First-principles data

Task: estimate the r2SCAN ΔSCF result for silver on the gallium site in InGaZnO4 in P2/m, No. 10 (Ga and Zn ordered in rows, charge 0, atom: O with 1 Ag at 1.99 Å and 3 In at 2.23 to 2.26 Å, 2.0 Å from the defect) (remark: such values missed their lab check).
Answer: initial-state part of the O 1s shift (relative to the same site in the perfect crystal) 0.72 eV

Q: What does r2SCAN ΔSCF on r2SCAN+rVV10 geometries give for a surface O atom (bonded to 4 La; 2.3 Å below the surface's top heavy atom) of fluorinated hexagonal La2O3(0001), with 15.0 F per nm² (remark: its lab check passed, but had no case like this; one of several forms of this termination; the surface is metastable, as it has a lower form; the substrate's O line converged slowly)?
A: The initial-state part of the O 1s shift (relative to the substrate's own line) is -0.16 eV.

Q: What does PBEsol ΔSCF on HSE06 geometries give for an O atom (bonded to 1 Si at 1.64 Å and 2 Hf at 2.15 to 2.28 Å; 2.3 Å from the defect's centre; 1.2 Å into the amorphous HfO2 from the interface) at an O vacancy (charge +1; spin moment 1 μB; 2.7 Å into the amorphous HfO2 from the interface) in a stack of amorphous HfO2 on amorphous SiO2 (remark: atoms' shifts narrowly missed their lab check; one small model of the interface; includes a wider rearrangement of the stack)?
A: The initial-state part of the O 1s shift (relative to the mean line inside the amorphous HfO2 without the defect) is 1.07 eV and the final-state (screening) part of the O 1s shift (relative to the mean line inside the amorphous HfO2 without the defect) is 0.44 eV.

Task: estimate the r2SCAN ΔSCF on r2SCAN+rVV10 geometries result for a surface O atom (bonded to H, and to O of the adsorbate; accepting an H bond from O; 0.2 Å above the adsorbate-free surface's top heavy atom) beside reacted atomic O (turned into HO2 (with OH from the slab, on Al)) on amorphous Al2O3 with 7.2 OH groups/nm² (adsorbed at a surface density of 0.90 × 10¹⁴ per cm²) (remark: one small patch, and a learned potential made the glass; the surface is metastable, as it has a lower form; other products may be lower).
Answer: initial-state part of the O 1s shift (relative to the substrate's own line) 2.10 eV

Task: estimate the r2SCAN ΔSCF result for substitutional indium next to an oxygen interstitial in Si (charge +1, atom: O with 2 Si at 1.64 to 1.68 Å, part of the defect) (remark: such values missed their lab check; one k-point can split like atoms by about 0.3 eV).
Answer: initial-state part of the O 1s shift (relative to interstitial O at charge 0) 1.18 eV

Task: estimate the r2SCAN ΔSCF result for P on Si's site next to interstitial O in alpha-quartz SiO2 in P3221 (charge +1, atom: O with 1 O at 1.47 Å and 1 P at 1.58 Å, part of the defect) (remark: such values missed their lab check).
Answer: initial-state part of the O 1s shift (relative to the perfect crystal) 3.91 eV

Task: estimate the r2SCAN ΔSCF result for vanadium on the zinc site in ZnO (charge +3, atom: O with 1 V at 1.74 Å and 3 Zn at 2.19 Å, 1.7 Å from the defect) (remark: such values missed their lab check).
Answer: initial-state part of the O 1s shift (relative to the perfect crystal) 2.85 eV